Simulation summary

| Compound | System | Method | Remark | Shorter reacting Ru–C bond distance at the saddle point [Å] | Transition-state Ru-C distance of the reacting pairs, longer of the two [Å] | Transition-state Ru–Ru distance between the reacting atoms [Å] |
|---|---|---|---|---|---|---|
| Ru (0001), bare | reaction Ru(tmm)(CO)3 → Ru(tmm)(CO)2* + CO* (Ru(tmm)(CO)3 = tricarbonyl(trimethylenemethane)ruthenium) at a full inhibitor layer of ethanethiol (bound by EtSH → C2H5S* + ½ H2; 6.3 per nm²), 1.57 nm² supercell | r2SCAN+rVV10 | a spectator ligand has slipped on or left its metal; an unconfirmed saddle; the inhibitors move aside, over an unknown barrier | 1.87 | 2.73 | 2.95 |